First-principles data

Q: What does rev-vdW-DF2 with HSE06 band edges give for interstitial Ag in BN (F-43m) (with the pure elements as reservoirs) (remark: a lower state may be missing; not converged with the cell's size; the guest may have taken a host atom's site; not checked against measurements)?
A: The formation energy with Fermi level in mid gap is 19.35 eV and the most stable charge with Fermi level in mid gap is 1 e.

Q: What does r²SCAN with HSE06 band edges give for substitutional C on the O site (C_O) in cubic CeO2 (μi = μi(pure element) for every species) (remark: an unsure finite-size correction; not checked against measurements)?
A: The formation energy with Fermi level in mid gap is 2.59 eV and the most stable charge with Fermi level in mid gap is 6 e.

Q: What does r²SCAN with HSE06 band edges give for Pt in an interstitial position (Pt_i) in tetragonal perovskite BaO3Ti (μi = μi(pure element) for every species) (remark: the perfect host is probably unstable at 0 K; a lower state may be missing; not checked against measurements)?
A: The formation energy with Fermi level in mid gap is 3.44 eV and the most stable charge with Fermi level in mid gap is 2 e.

Task: estimate the r²SCAN with HSE06 band edges result for interstitial Li in zinc-blende CdS (F-43m) (with the pure elements as reservoirs) (remark: a lower state may be missing; not checked against measurements).
Answer: formation energy with Fermi level in mid gap -1.82 eV and most stable charge with Fermi level in mid gap 1 e

Q: What does DFT-HSE06 give for C on Al's site in Ga7AlAs8 (F-43m) (an ordered alloy, with the pure elements as reservoirs) (remark: not checked against measurements)?
A: The formation energy with Fermi level in mid gap is 5.23 eV, the most stable charge with Fermi level in mid gap is 1 e, the formation energy with Fermi level at valence band top (charge +1) is 4.49 eV, the formation energy with Fermi level at valence band top (charge 0) is 5.67 eV and the formation energy with Fermi level at valence band top (charge -1) is 6.96 eV.

Q: What does DFT-HSE06 give for Ti on Al's site in GaAlSb2 (P-4m2) (an ordered alloy, with the pure elements as reservoirs) (remark: a hybrid suits this metal reservoir poorly; not checked against measurements)?
A: The formation energy with Fermi level in mid gap is 0.85 eV, the most stable charge with Fermi level in mid gap is 0.00 e, the formation energy with Fermi level at valence band top (charge 0) is 0.85 eV and the formation energy with Fermi level at valence band top (charge -1) is 1.59 eV.

Q: What does r²SCAN with HSE06 band edges give for interstitial H in Ga3AlP4 (P-43m) (an ordered alloy, with the pure elements as reservoirs) (remark: a lower state may be missing; not checked against measurements)?
A: The formation energy with Fermi level in mid gap is 1.48 eV and the most stable charge with Fermi level in mid gap is 1 e.

Task: estimate the DFT-HSE06 result for Sb on Se's site in Ge4SeS3 (P-1) (an ordered alloy, with the pure elements as reservoirs) (remark: not checked against measurements).
Answer: formation energy with Fermi level in mid gap 1.46 eV, most stable charge with Fermi level in mid gap -1 e, formation energy with Fermi level at valence band top (charge +3) 1.61 eV, formation energy with Fermi level at valence band top (charge +1) 1.71 eV, formation energy with Fermi level at valence band top (charge 0) 1.81 eV and formation energy with Fermi level at valence band top (charge -1) 2.28 eV

Q: What does r²SCAN with HSE06 band edges give for B in an interstitial position (B_i) in cubic ordered ZnSe0.25S0.75 (P-43m) (chemically ordered alloy, elemental reservoirs (Δμi = 0 for all species)) (remark: a lower state may be missing; not checked against measurements)?
A: The formation energy with Fermi level in mid gap is 3.83 eV and the most stable charge with Fermi level in mid gap is 1 e.

Q: What does r²SCAN with HSE06 band edges give for S on P's site in GaAl3P4 (P-43m) (an ordered alloy, with the pure elements as reservoirs) (remark: not checked against measurements)?
A: The formation energy with Fermi level in mid gap is -0.59 eV and the most stable charge with Fermi level in mid gap is 1 e.

Task: estimate the r²SCAN with HSE06 band edges result for substitutional Cr on the Pb site (Cr_Pb) in orthorhombic perovskite O3PbZr (Pbam) (4-fold oxygen-coordinated 4g site, mean bond distance 2.50 Å, atomic chemical potentials fixed at their elemental reference values) (remark: not checked against measurements).
Answer: formation energy with Fermi level in mid gap -0.77 eV and most stable charge with Fermi level in mid gap 1 e

Q: What does r²SCAN+rVV10 with HSE06 band edges give for substitutional Br on the S site (Br_S) in galena (PbS) (μi = μi(pure element) for every species) (remark: not checked against measurements)?
A: The formation energy with Fermi level in mid gap is -0.20 eV and the most stable charge with Fermi level in mid gap is 1 e.